Calculated properties

Calculations on Al3NiCo2 (P4/mmm) with PBEsol+DMFT yield a largest persistent d-electron local moment in the paramagnet of 0.204 μ_B, a maximum instantaneous local moment of a d shell of 1.323 μ_B and a quasiparticle mass renormalisation of 1.400. With PBEsol+DMFT, we obtain for Fe4Pt5Ni (P4/mmm) (at 1.5 GPa) a largest persistent d-electron local moment in the paramagnet of 2.648 μ_B and a maximum instantaneous local moment of a d shell of 2.861 μ_B.